Formula, Space group, Functional, Formation energy [eV per atom]
Ta5Ru, P4/mmm, PET-MAD-S 1.6 (machine-learned potential), -0.16
HfIr2In, Fm-3m, TM, -0.60